First-principles data

| Crystal | Symmetry | System | Method | m<sub>e</sub>* [mₑ] |
|---|---|---|---|---|
| cubic Zr<sub>3</sub>TiS<sub>8</sub> | P-43m | - | HSE12 | 0.89 |
| tetragonal Ba<sub>3</sub>HfGeO<sub>7</sub> | I4mm | - | SCAN | 0.61 |
| orthorhombic FeS<sub>2</sub> | - | +2.4% uniaxial deformation along [010] | optB88-vdW | 1.45 |
| YScInN3 | Imm2 | -0.75% uniaxial strain along [001] | MS2 | 0.41 |
| alpha-cristobalite-like CO<sub>2</sub> | P4<sub>1</sub>2<sub>1</sub>2 | - | WC | 0.93 |
| monoclinic Ca<sub>5</sub>B<sub>3</sub>O<sub>9</sub>F | Cm | [100]–[010] shear strain: +6.75% | LDA | 0.56 |
| monoclinic Sc<sub>2</sub>AlInS<sub>6</sub> | Cm | - | MS1 | 0.55 |
| rhombohedral SrZnC<sub>2</sub>O<sub>6</sub> | R-3 | - | SOGGA | 0.96 |